Simulation summary

Q: What does r²SCAN+U give for InMnCa<sub>2</sub>O<sub>5</sub> in No. 4?
A: The average Bader volume of Ca is 11.8 Å3, the average Bader volume of Mn is 8.8 Å3, the average Bader volume of In is 11.6 Å3 and the average Bader volume of O is 13.8 Å3.

Q: What does r²SCAN+U+rVV10 give for CsMn2InCl6 in C2/c?
A: The average Bader volume of Cs is 38.2 Å3, the average Bader volume of Mn is 14.1 Å3, the average Bader volume of In is 31.1 Å3 and the average Bader volume of Cl is 33.3 Å3.

Q: What does r²SCAN+rVV10 give for PuCdBa<sub>2</sub>S<sub>5</sub> in No. 36?
A: The average Bader volume of Ba is 26.2 Å3, the average Bader volume of Cd is 19.4 Å3, the average Bader volume of Pu is 19.1 Å3 and the average Bader volume of S is 29.6 Å3.

Q: What does r²SCAN+rVV10 give for RhCuAg<sub>2</sub>Cl<sub>6</sub> in No. 1?
A: The average Bader volume of Ag is 19.8 Å3, the average Bader volume of Cu is 13.1 Å3, the average Bader volume of Rh is 13.4 Å3 and the average Bader volume of Cl is 23.8 Å3.

Q: What does r²SCAN give for ZrTi2Te in Cmcm?
A: The average Bader volume of Zr is 17.9 Å3, the average Bader volume of Ti is 15.7 Å3 and the average Bader volume of Te is 30.3 Å3.

Q: What does r²SCAN give for Mg<sub>3</sub>ScY<sub>4</sub> in No. 123?
A: The average Bader volume of Y is 24.8 Å3, the average Bader volume of Sc is 33.3 Å3 and the average Bader volume of Mg is 30.9 Å3.

Task: estimate the r²SCAN result for CeMgN2 in Pnma.
Answer: average Bader volume of Ce 16.2 Å3, average Bader volume of Mg 5.1 Å3 and average Bader volume of N 15.5 Å3

Task: estimate the r²SCAN result for In<sub>5</sub>Pd<sub>6</sub>Ni in No. 71.
Answer: average Bader volume of Ni 12.9 Å3, average Bader volume of Pd 18.0 Å3 and average Bader volume of In 15.8 Å3

Q: What does r²SCAN give for BaAg3Sn in I4mm?
A: The average Bader volume of Ba is 28.2 Å3, the average Bader volume of Ag is 24.7 Å3 and the average Bader volume of Sn is 28.4 Å3.

Task: estimate the r²SCAN result for HfTa2Cr8Al in P3m1.
Answer: average Bader volume of Hf 13.3 Å3, average Bader volume of Ta 15.9 Å3, average Bader volume of Cr 13.5 Å3 and average Bader volume of Al 10.4 Å3

Task: estimate the r²SCAN result for Hf4AgAuN2 in Amm2.
Answer: average Bader volume of Hf 13.9 Å3, average Bader volume of Ag 21.0 Å3, average Bader volume of Au 24.2 Å3 and average Bader volume of N 11.7 Å3

Q: What does r²SCAN+rVV10 give for C14H10N4O6S in P-1?
A: The average Bader volume of C is 9.7 Å3, the average Bader volume of H is 5.8 Å3, the average Bader volume of O is 15.9 Å3, the average Bader volume of N is 7.6 Å3 and the average Bader volume of S is 25.4 Å3.